We ran r2SCAN+U on orthorhombic U3O7F in Amm2 and found that its average QTAIM atomic volume of U is 15.3 Å^3, its average QTAIM atomic volume of O is 15.6 Å^3 and its average QTAIM atomic volume of F is 15.7 Å^3. We ran r²SCAN on hexagonal Mg2CuZn3 in P63/mmc and found that its average QTAIM atomic volume of Mg is 6.4 Å^3, its average QTAIM atomic volume of Cu is 20.3 Å^3 and its average QTAIM atomic volume of Zn is 19.7 Å^3. We ran r²SCAN on tetragonal V2Co9Ni in P4/mmm and found that its average QTAIM atomic volume of V is 9.1 Å^3, its average QTAIM atomic volume of Co is 11.3 Å^3 and its average QTAIM atomic volume of Ni is 10.7 Å^3. We ran r²SCAN on tetragonal Ta2Ni2Rh in P4/mbm and found that its average QTAIM atomic volume of Ta is 13.0 Å^3, its average QTAIM atomic volume of Ni is 13.0 Å^3 and its average QTAIM atomic volume of Rh is 18.0 Å^3. When rhombohedral RbK2BiCl6 in R3 is calculated with r2SCAN+rVV10, the average QTAIM atomic volume of Rb is 28.0 Å^3, the average QTAIM atomic volume of K is 21.6 Å^3, the average QTAIM atomic volume of Bi is 20.6 Å^3 and the average QTAIM atomic volume of Cl is 37.3 Å^3. We ran r²SCAN on orthorhombic V6MoFe in Cmmm and found that its average QTAIM atomic volume of V is 11.9 Å^3, its average QTAIM atomic volume of Mo is 18.2 Å^3 and its average QTAIM atomic volume of Fe is 15.6 Å^3. When tetragonal Y2CoPt3Al4 in P-4m2 is calculated with r²SCAN, the average QTAIM atomic volume of Y is 15.5 Å^3, the average QTAIM atomic volume of Co is 19.5 Å^3, the average QTAIM atomic volume of Pt is 33.4 Å^3 and the average QTAIM atomic volume of Al is 7.1 Å^3. When CsCuIn2Br8 in R-3 is calculated with r2SCAN+rVV10, the average QTAIM atomic volume of Cs is 39.5 Å^3, the average QTAIM atomic volume of Cu is 13.1 Å^3, the average QTAIM atomic volume of In is 19.1 Å^3 and the average QTAIM atomic volume of Br is 36.0 Å^3. When monoclinic Na2YTiS4 in P2/m is calculated with r²SCAN, the average QTAIM atomic volume of Na is 9.1 Å^3, the average QTAIM atomic volume of Y is 13.9 Å^3, the average QTAIM atomic volume of Ti is 10.5 Å^3 and the average QTAIM atomic volume of S is 30.8 Å^3. We ran r²SCAN on orthorhombic Ca4NiZn3 in Pmm2 and found that its average QTAIM atomic volume of Ca is 16.7 Å^3, its average QTAIM atomic volume of Ni is 32.0 Å^3 and its average QTAIM atomic volume of Zn is 33.7 Å^3. We ran r²SCAN on tetragonal SrNiPN in P4/nmm and found that its average QTAIM atomic volume of Sr is 16.6 Å^3, its average QTAIM atomic volume of Ni is 12.3 Å^3, its average QTAIM atomic volume of P is 13.4 Å^3 and its average QTAIM atomic volume of N is 17.1 Å^3. We ran r2SCAN+rVV10 on Cs2CdBr3Cl in Immm and found that its average QTAIM atomic volume of Cs is 39.0 Å^3, its average QTAIM atomic volume of Cd is 16.2 Å^3, its average QTAIM atomic volume of Br is 40.5 Å^3 and its average QTAIM atomic volume of Cl is 30.1 Å^3. When tetragonal Y4ZnIn3 in P4/mmm is calculated with r²SCAN, the average QTAIM atomic volume of Y is 18.3 Å^3, the average QTAIM atomic volume of Zn is 27.2 Å^3 and the average QTAIM atomic volume of In is 34.4 Å^3. When rhombohedral Ni3Ga2 in R-3m is calculated with r²SCAN, the average QTAIM atomic volume of Ni is 11.7 Å^3 and the average QTAIM atomic volume of Ga is 11.6 Å^3. We ran r²SCAN on orthorhombic Mg3Rh2Pd in Cmmm and found that its average QTAIM atomic volume of Mg is 5.2 Å^3, its average QTAIM atomic volume of Rh is 25.1 Å^3 and its average QTAIM atomic volume of Pd is 24.0 Å^3. We ran r²SCAN on Y2Ni8P in Amm2 and found that its average QTAIM atomic volume of Y is 14.0 Å^3, its average QTAIM atomic volume of Ni is 13.2 Å^3 and its average QTAIM atomic volume of P is 15.7 Å^3.